r2SCAN ΔSCF on r2SCAN+rVV10 geometries run on clean (0001) surface of ruthenium, Cl atom (bonded to Mo, and to 2 Ru of the surface; one of 2 alike) of intact adsorbed MoCl5, at a coverage of 0.99/nm² (remark: its lab check passed, but had no case like this) finished: core-level Cl 2p3/2 binding energy (from the Fermi level, calibrated to one measured line) = 198.81 eV
HSE06 ΔSCF on r2SCAN+rVV10 geometries run on α-cristobalite SiO₂(101) at a surface fluorine coverage of 4.9 nm⁻², Cl atom (bonded to Hf; one of 4 alike) of intact adsorbed HfCl4, at a coverage of 0.61/nm² (remark: its lab check passed, but had no case like this) finished: core-level Cl 2p3/2 binding energy (from the vacuum level of the adsorbate-free surface, calibrated to one measured line) = 205.34 eV
HSE06 ΔSCF on r2SCAN+rVV10 geometries run on clean wz-ZnO(101̄0) surface, Cl atom (bonded to 3 Zn of the surface) of the adsorbed product of the step MoO2Cl* → MoO2* + Cl* (earlier: MoO2Cl2 dissociates at its bond to Cl), at a coverage of 0.75/nm² (remark: its lab check passed, but had no case like this; the product may have lower forms) finished: core-level Cl 2p3/2 binding energy (from the vacuum level of the adsorbate-free surface, calibrated to one measured line) = 204.47 eV
r2SCAN ΔSCF on r2SCAN+rVV10 geometries run on amorphous HfO₂ surface with OH at an areal density of 6.7 nm⁻², Cl atom (bonded to Ti, and to Hf of the surface) of intact adsorbed TiCl4, at a coverage of 0.84/nm² (remark: its lab check passed, but had no case like this; one small patch, and a learned potential made the glass; a bond of the surface opens) finished: core-level Cl 2p3/2 binding energy (from the vacuum level of the adsorbate-free surface, calibrated to one measured line) = 203.17 eV